Calculated properties

Crystal & Space group & Case & Theory & Enthalpy of formation [eV/atom] \\
\hline
Hf2ZrS4Te2 & C2/m & sheet, 1 layer & r2SCAN+D3(BJ) & -1.50 \\